DFT results

Calculations on La3SbO7 (Cmcm, #63) with r2SCAN + spin-orbit coupling yield a spin splitting of the valence band of 0.00 meV, a valence-band linear Rashba/Dresselhaus spin-splitting coefficient of 0.00 eV Å, a SOC-induced conduction-band spin splitting of 0.00 meV and a conduction-band spin-splitting constant α of 0.00 eV Å.
With r2SCAN meta-GGA, we obtain for Sn3Co2 (R-3c, #167) a Bader partial charge averaged over Co sites of -0.41 e and a Bader partial charge averaged over Sn sites of 0.27 e.
Calculations on NbLa4N5 (I4, #79) with r2SCAN meta-GGA yield an elastic constant C11 of 239 GPa, an elastic constant C12 of 85.4 GPa, an elastic constant C13 of 73.4 GPa, an elastic constant C33 of 169 GPa, an elastic constant C44 of 62.5 GPa and an elastic constant C66 of 86.4 GPa.
Calculations on Ca3AsP2 (P-62m) with r2SCAN+rVV10 yield an elastic constant C11 of 104 GPa, an elastic constant C12 of 39.1 GPa, an elastic constant C13 of 25.8 GPa, an elastic constant C33 of 111 GPa and an elastic constant C44 of 33.3 GPa.
With r2SCAN meta-GGA, we obtain for BaBi6O20As4 (P-1, #2) a mean Ba Bader volume of 22.5 Å³, a mean Bi Bader volume of 18.7 Å³, a mean As Bader volume of 7.8 Å³ and a mean O Bader volume of 15.0 Å³.
Calculations on MnSrF6 (R-3, #148) with r2SCAN+U yield an average volume per atom of 14.5 Å³/atom.
With r2SCAN meta-GGA, we obtain for AgY3SiS7 (P6_3, #173) a bulk modulus of 72 GPa.
Calculations on Pd5SbP (P4/mmm, #123) with r2SCAN meta-GGA yield a DOS(EF) (with SOC) of 0.55 per eV per atom.
With r2SCAN meta-GGA, we obtain for Ga4Cu5Mg2 (Fmmm, #69) a Bader partial charge averaged over Mg sites of 1.57 e, a Bader partial charge averaged over Cu sites of -0.43 e and a Bader partial charge averaged over Ga sites of -0.25 e.
With HSE06 hybrid DFT, we obtain for Ru2Ba3LiO9 (Cmcm, #63) a calculated band gap of 0.53 eV.
With r2SCAN+U+rVV10, we obtain for EuFe2Br8 (C2/m) a CBM effective mass of 4.10 m_0.
Calculations on SrAgSn3 (Cmcm) with r2SCAN meta-GGA yield an enthalpy of formation of -0.32 eV per atom.
With r2SCAN meta-GGA, we obtain for K3Lu(PO4)2 (potassium lutetium double phosphate) (P-3, #147) an energy separation between the two highest valence bands of 0.00 eV.
With r2SCAN meta-GGA, we obtain for ZnIr2RhMg2Y3 (Amm2, #38) a DOS(EF) (with SOC) of 0.48 per eV per atom and an E_coh with spin-orbit coupling of 4.61 eV per atom.
Calculations on Fe4CuZn4 (I4/mmm) with r2SCAN meta-GGA yield a mean Fe Bader volume of 12.2 Å³, a mean Cu Bader volume of 13.0 Å³ and a mean Zn Bader volume of 12.8 Å³.
With r2SCAN+rVV10, we obtain for VNb2TaSe8 (R3m, #160) a Ta spin moment magnitude (with SOC) of 0.31 Bohr magnetons, a Nb spin moment magnitude (with SOC) of 0.52 Bohr magnetons, a V spin moment magnitude (with SOC) of 1.14 Bohr magnetons and a net spin magnetisation including spin-orbit coupling of 3.39 μB per formula unit.